First-principles data

- Rb2ZnTiO4 (Cc): r2SCAN formation energy per atom -2.37 eV/atom
- MgBaH₂F₂ (Cmc2₁, No. 36): r2SCAN+rVV10 formation energy per atom -2.27 eV/atom